Calculated properties

r2SCAN meta-GGA gives Ag substituting for Ni (site 1 of 2) in Pd5Ni3 (P4/mmm) (8.33% Ag) (remark: doubtful: the cell isn't fully relaxed) a N(E) within ~0.4 eV of EF of 0.931 states/eV per atom, a spin polarization P close to the Fermi level of -61.46 %, a total spin magnetic moment of the cell of 15.97 μB and a largest local spin magnetic moment μ_spin of 1.058 μB.

TASK predicts that KLiZnTe2 (C2/m) has a me* of 0.30 mₑ.

PET-OMAD-S (machine-learned potential) gives a neutral Nb vacancy (V_Nb) (site 3 of 5) in TaNb14Rh intermetallic (P4/mmm, tetragonal) (32-atom cell, chemical potentials of the pure elements) a defect formation enthalpy ΔHf of 2.8 eV.

HSE06 hybrid DFT gives the (100) surface of zirconium tantalum carbide (ZrTaC2) (P4/nmm, tetragonal) (6.4-Å-thick slab) an E_vac − EF of 3.6 eV.

HSE06 hybrid DFT gives the (100) surface of strontium platinum arsenide (SrPtAs) (I4_1md, tetragonal) (12.8-Å-thick slab) (remark: doubtful: it includes the strain energy of another functional's geometry) a surface energy per unit area of 0.9 J m⁻².

HSE06 hybrid DFT gives CuInTe2 (Pmn21) a calculated widest gap in the density of states around EF of 0.307 eV and a calculated HOMO-LUMO gap of 0.307 eV. Measurements on CuInTe2 (I-42d) find a band gap of 0.96 eV.

r²SCAN+rVV10 predicts that Pb4S2SeTe (Pm) has a calculated widest gap in the density of states around EF of 0.464 eV and a calculated HOMO-LUMO gap of 0.464 eV.

rev-vdW-DF2 predicts that a free-standing 2D crystal of ordered Sn0.5Ge0.5Se2 (P2/m, monoclinic) (layer count 1) has a VBM depth below vacuum of 5.9 eV.

r²SCAN+SOC gives Zn-site Se (Se_Zn) in wurtzite ZnO (P6_3mc, hexagonal) (on 1 of 18 sublattice sites) a substitution energy E_sub of 5.1 eV.

HSE12 gives ordered Zn0.5Hg0.5GeP1.5As0.5 (P1, triclinic) a calculated band gap of 1.6 eV.

HSE06 hybrid DFT gives the ordered Ba0.5Ca0.5As (11-20) surface (P-6m2, hexagonal) (11.8-Å-thick slab) a calculated lowest direct band-gap energy E_dir of 0.437 eV.

DFT-LDA predicts that a neutral Se vacancy (site 1 of 4) in a sheet of Pt3Se4Te2 (27-atom cell, from the pure elements) (remark: doubtful: it includes the strain energy of another functional's geometry) has a defect formation enthalpy ΔHf of 2.1 eV.

GGA-PBEsol gives a neutral Pt-on-Mg antisite defect (Pt_Mg) in magnesium platinum aluminum silicide (Mg2Pt4AlSi3) (P-4m2, tetragonal) (40-atom cell, chemical potentials of the pure elements) a defect formation enthalpy ΔHf of 0.6 eV.

r2SCAN meta-GGA predicts that a (110)-cut slab of RhCu4Al5 intermetallic (thickness ≈ 9 Å, indexed as {310} in the underlying cubic cell) has a N(E) within ~0.2 eV of EF of 0.321 states/eV per atom.

r²SCAN+SOC predicts that a neutral Sb vacancy (V_Sb) (site 3 of 3) in ordered InAs0.25Sb0.75 (Pm, monoclinic) (32-atom cell, chemical potentials of the pure elements) (remark: doubtful: it includes the strain energy of another functional's geometry) has a defect formation enthalpy ΔHf of 2.3 eV.

DFT-LDA predicts that the (100) surface of strontium silver telluride (SrAg2Te2) (I4/mmm, tetragonal) (4.2-Å-thick slab) has a surface energy per unit area of 0.6 J m⁻².

r2SCAN meta-GGA predicts that Ti3Nb3Rh4Cu4Al2 (Fmm2, orthorhombic) has a N(E) within ~0.4 eV of EF of 0.722 states/eV per atom and an energy relative to the composition-weighted average of Ti3Rh2Cu2Al and Nb3Rh2Cu2Al in their Pmm2 forms of -2.881 meV/atom.

PET-MAD-S 1.6 (machine-learned potential) predicts that Ta-site Hf (Hf_Ta) (6-fold site) in ZrTa2 intermetallic (P6_3/mmc, hexagonal) (on 1 of 24 sublattice sites) has a substitution energy E_sub of 0.5 eV.

r²SCAN+SOC gives the (10-10) surface of yttrium palladium zinc silicide (Y3PdZn3Si2) (P-62m, hexagonal) (11.7-Å-thick slab) a N(E) within ~0.2 eV of EF of 0.461 states/eV per atom.

rev-vdW-DF2 predicts that MoWO6 (P-1) (remark: doubtful) has a me* of 0.64 mₑ.

HSE06 hybrid DFT gives Mn2FePtNi2 (P4mm) a calculated band gap of 0.0 eV.

r²SCAN+SOC gives Ge-site As (As_Ge) in β-MoGe2 (on 1 of 18 sublattice sites) a N(E) within ~0.4 eV of EF of 0.222 states/eV per atom.

vdW-DF2 predicts that Al substituting for B in Pd2B (Pnnm) (1 in 8) (remark: doubtful: this method may have relaxed the cell to another structure than the given one) has a substitution energy E_sub of -0.7 eV.

GGA-PBEsol gives O-site F (F_O) (2-fold site) in GdSeO3Cl (Pnma, orthorhombic) (on 1 of 12 sublattice sites) a substitution energy E_sub of -0.1 eV.